DFT results

formula & space group & case & functional & density of states within about 0.2 eV of the Fermi level [states/eV per atom] \\
\hline
C2Y & P6/mmm & on the lattice of YB2 & PBEsol & 0.456 \\
Ba2HfNbO6 & P4/mmm & +4.5% shear strain between [001] and [110] & AM05 & 0.213 \\